Simulation summary

rev-vdW-DF2//r²SCAN+rVV10 gives the reaction F(g) → F(surface) on reconstructed clean C54-TiSi2(001) after adsorption of 23.0 F per nm² (1.57 nm² cell) (remark: not checked against measurements; a rebuilt layer, which a real surface needn't reach; r2SCAN+rVV10's magnetism here may be an artefact) an average reaction energy from zero to this coverage of -5.22 eV.